Crystal  Case  Functional  Remark  Cl contribution to the conduction band minimum [%]  Spin splitting at the bottom of the conduction band (E_minority − E_majority) [eV]
2H-MoS2 (P63/mmc) with Cl on 2.08% of the S sites (7.7×10²⁰ cm⁻³)  bulk layered crystal, periodic array of neutral dopants, at the undoped r2SCAN+rVV10 lattice, site symmetry m, no spin-orbit coupling  r²SCAN on r²SCAN+rVV10 geometries  not checked against measurements; another form is close in energy, and other methods may prefer it  1.5  0.053